Computed values

Crystal, Symmetry, System, Method, Remark, Binding energy E_b (positive values indicate an attractive interaction) [eV]
Mo (molybdenum), Im3̄m, "interstitial C paired with Ni substituting for Mo, 108-site cell, d_pair = 1.96 Å, 4 host neighbors in common, CN(C–Mo) = 4", PBEsol on rescaled r²SCAN geometries, "not checked against measurements; the interaction reaches far, so further shells and periodic images may matter", 0.027
RuAl (ruthenium monoaluminide), Pm3̄m, "interstitial-interstitial N–O complex, CsCl type structure, 108-site supercell, 2.42 Å apart, sharing 1 host neighbour, N beside 2 Al and 4 Ru, O beside 2 Al and 2 Ru", r2SCAN meta-GGA, "not checked against measurements; the interaction reaches far, so further shells and periodic images may matter", -0.439
Ru (elemental ruthenium), P6₃/mmc, "Si_Ru–Si_Ru defect pair, 96-site supercell, pair separation 2.84 Å, lattice-site separation 2.65 Å, 4 common host neighbors", RPBE on rescaled r²SCAN geometries, "the same calculation in r2SCAN missed its lab check on indium's pairs in Cu and Ag; the interaction reaches far, so further shells and periodic images may matter; may not be converged with the k-mesh", -0.003